With SOGGA, we obtain for Ru_Mg in chalcopyrite magnesium silicon phosphide (I-42d) (1 in every 10 substituted) a total magnetization of the cell of 1.999 μ_B and a maximum spin magnetic moment on a single atom of 0.833 μ_B.
With AM05, we obtain for Bi_Mg in B4 magnesium selenide (1 in every 24 substituted) a total magnetization of the cell of 1 μ_B and a maximum spin magnetic moment on a single atom of 0.557 μ_B.